DFT results

Task: estimate the r²SCAN+U result for LiNi3O4 (space group Cmmm) (element: Li).
Answer: average Li binding energy 3.44 eV per atom, V_avg for 100% Li extraction 3.44 V, Li-induced volumetric strain with respect to the empty framework 1.6 %, energy above competing phases after complete Li removal -3 meV per atom and voltage averaged over the extraction of all lithium 3.44 V

Task: estimate the r²SCAN+rVV10 result for Gd6CoCl10 (space group P-1).
Answer: total magnetic moment per atom 0.00 μB/atom

Q: What does DFT-HSE06 give for Hg2OF2 (space group C2/m)?
A: The calculated bandgap energy is 1.84 eV.

Q: What does r²SCAN+rVV10 give for ordered Hg0.5Cd0.5O (space group C2/m)?
A: The density is 9.52 g/cm3, the signed distance to the hull of all other phases (positive above) is -13 meV per atom and the cohesive energy E_c is 2.84 eV per atom.

Task: estimate the DFT-r2SCAN result for Cs3AuPb4 (space group Pmmn).
Answer: calculated bandgap energy 0.72 eV

Q: What does DFT-r2SCAN give for Rb3La2Ir2O12 (space group P-4m2)?
A: The mean atomic volume is 16.4 Å3/atom.

Task: estimate the DFT-HSE06 result for Ca5Si2N6 (space group Cm).
Answer: calculated smallest valence-to-conduction band separation at the same k-point 3.97 eV

Task: estimate the DFT-PBE result for Ti4FeSiSb2 (space group I4/mcm).
Answer: formation energy -0.55 eV per atom

Task: estimate the DFT-r2SCAN result for MnCoSi4 (space group P4/mmm).
Answer: formation energy -0.22 eV per atom

Q: What does DFT-PBEsol give for ZrNi4Sn (space group F-43m)?
A: The formation energy is -0.42 eV per atom.

Q: What does r²SCAN+U give for CoFeF6 (space group Imma)?
A: The largest atomic magnetic moment is 4.08 μ_B, the volume magnetization μ_0M is 0.09 T and the energetic preference for ferromagnetism over the lowest-lying alternative ordering is -98 meV per magnetic atom.

Task: estimate the DFT-PBE result for YCuS2 (space group Pnma).
Answer: total magnetic moment per atom 0.00 μB/atom

Task: estimate the DFT-HSE06 result for CsBa2Ta3O10 (space group P4/mmm).
Answer: calculated bandgap energy 3.41 eV

Task: estimate the DFT-r2SCAN result for CsTi2F7 (space group P4/mmm) (remark: the magnetic order is undecided).
Answer: total magnetic moment per atom 0.20 μB/atom

Task: estimate the r²SCAN+rVV10 result for PaSiAs (space group I4/mmm).
Answer: density 8.86 g/cm3, signed distance to the hull of all other phases (positive above) 20 meV per atom, cohesive energy E_c 5.72 eV per atom and DOS at the Fermi level 0.53 per eV per atom

Task: estimate the DFT-r2SCAN result for CoNi2H2 (space group P-3m1) (species: H2, start: crystal).
Answer: total releasable H2 content by weight 1.13 %